Simulation summary

WIr3O8 in Immm, no. 71; DFT-r2SCAN; density of states within about 0.4 eV of the Fermi energy 0.417 states/eV per atom
Ga3SiSn4Bi4 in Cm, no. 8; MS-B86bl; density of states within about 0.4 eV of the Fermi energy 0.489 states/eV per atom